First-principles data

[MACE-MPA-0 (machine-learned potential)] hcp Ti, +1% uniaxial deformation along [11-20], cell otherwise fixed (remark: without LO-TO splitting): highest zone-center phonon frequency = 112 cm-1
[r2SCAN+D3(BJ)-ATM] CsPdBr3 (space group C2/m) (remark: without LO-TO splitting): highest zone-center phonon frequency = 260 cm-1
[HSE06] ThSi2-type YSi2, -1.5% axial strain in the [100] direction (remark: without LO-TO splitting): highest zone-center phonon frequency = 446 cm-1
[PBEsol] Ta3PtN (space group Pmmm) (remark: without LO-TO splitting): highest zone-center phonon frequency = 700 cm-1